{"formula": "magnesium indium sulfide", "sg": "P4̄2m", "xc": "PBEsol+D3(BJ)", "E_form [eV per atom]": -0.93}
{"formula": "Na₂MoBr₆", "sg": "R3̄", "xc": "SOGGA", "average DOS within approximately ±0.2 eV of the Fermi level [states/eV per atom]": 0.614, "spin polarization ratio near the Fermi energy [%]": 100, "maximum site-projected spin moment [Bohr magnetons]": 1.693}
{"formula": "Ba₃SiS₄O", "sg": "R3m", "xc": "r2SCAN meta-GGA", "conduction-band effective mass [m₀]": 0.73}
{"formula": "Ga₂B₂As₂PSb", "sg": "P2", "xc": "DFT (PBEsol)", "E_form [eV per atom]": 0.07}
{"formula": "ordered CdS₀.₆Se₀.₄", "sg": "I4̄m2", "case": "-1% uniaxial deformation along [001]", "xc": "SevenNet-l3i5 (machine-learned potential)", "E(ε) − E(0) [meV/atom]": 0.206, "uniaxial normal stress (compression negative) [GPa]": -0.233}
{"formula": "Hg₄MgZnSe₄Te₂", "sg": "C222", "xc": "LAK", "remark": "doubtful: it includes the strain energy of another functional's geometry", "E_form [eV per atom]": -0.37}
{"formula": "Mg2LaYZn4In2", "sg": "C222", "xc": "rMS-RPBEl", "calculated E_gap [eV]": 0.00}
{"formula": "Ca₂Ti₃O₈", "sg": "C2/m", "case": "at 15 gigapascals", "xc": "r2SCAN meta-GGA", "remark": "without LO-TO splitting", "highest optical phonon frequency at Γ [1/cm]": 759}